First-principles data

Crystal; Space group; experimental value; Method; Result
ordered ReSe₁.₅S₀.₅; P1̄; -; r²SCAN; "density 8.23 g/cm³; energy above competing phases 23 meV/atom; cohesive energy 4.72 eV/atom"
AlRhMg; Imm2; -; GGA-PBEsol; "density 5.55 g/cm³; energy above competing phases 133 meV/atom; states at Fermi level 0.36 per eV per atom"
BiSb₂AsO₆; P1̄; -; r²SCAN; "density 6.01 g/cm³; cohesive energy 4.08 eV/atom"
Au₂BaO₄; I4₁/a; -; r²SCAN; "density 9.19 g/cm³; energy above competing phases -227 meV/atom; cohesive energy 4.11 eV/atom"
GaScCaSiO₆; P2₁/c; -; r²SCAN; "density 3.88 g/cm³; energy above competing phases 15 meV/atom; cohesive energy 6.20 eV/atom"
Zn₄CaSe₅; P2₁3; -; r2SCAN+rVV10; "density 5.05 g/cm³; cohesive energy 3.29 eV/atom"
Bi₁₂TlO₂₀; I23; -; GGA-PBEsol; "density 9.61 g/cm³; energy above competing phases 35 meV/atom; states at Fermi level 0.34 per eV per atom"
Al₃Mo₂B₂; Cmmm; -; r²SCAN; "density 5.78 g/cm³; cohesive energy 5.23 eV/atom; states at Fermi level 0.359 per eV per atom"
Ca12SiC23; Pm; -; r2SCANh; "density 2.18 g/cm³; energy above competing phases 166 meV/atom"
CdNb₂Ti₄B₁₀S₂; P6̄m2; -; r²SCAN; "density 5.27 g/cm³; energy above competing phases 34 meV/atom; cohesive energy 6.31 eV/atom; states at Fermi level 0.19 per eV per atom"
CdMgB; P3̄m1; -; r²SCAN; "density 5.35 g/cm³; energy above competing phases 28 meV/atom; cohesive energy 3.09 eV/atom; states at Fermi level 0.25 per eV per atom"
LaCoBe; P4/nmm; -; r²SCAN; "density 6.38 g/cm³; energy above competing phases 199 meV/atom; cohesive energy 4.09 eV/atom"
Pd₄Mg₃Si; P4/mmm; -; r²SCAN; "density 7.16 g/cm³; energy above competing phases 66 meV/atom; cohesive energy 3.91 eV/atom; states at Fermi level 0.34 per eV per atom"
orthorhombic perovskite TiBaO₃; -; TiBaO3 (P4mm): density = 5.9 g/cm³ (single crystal, given as specific gravity); r²SCAN; "density 5.95 g/cm³; energy above competing phases -40 meV/atom; cohesive energy 6.46 eV/atom"
EuGe16Te31; P1; -; HSEsol; "density 5.37 g/cm³; energy above competing phases 55 meV/atom"
Zn₃₁PbTe₃₂; P4̄3m; -; r2SCAN+rVV10; "density 5.73 g/cm³; energy above competing phases 22 meV/atom; cohesive energy 2.63 eV/atom"